Computed values

crystal	system	functional	remark	molecular E_ads, negative for exothermic adsorption [eV]
amorphous SiO2 with 4.1 OH per nm²	bis(ethylcyclopentadienyl)ruthenium adsorbed on a full inhibitor layer of trimethoxy(phenyl)silane (bound by SiPh(OMe)3 + H* → SiC8H11O2* + CH4O; 2.1 per nm²), less one molecule per cell,, 1.45 nm² cell	rev-vdW-DF2//r²SCAN+rVV10	not checked against measurements; one patch of a glass that a learned potential made; the reference layer relaxed to a lower form; the slab has a lower form	-0.87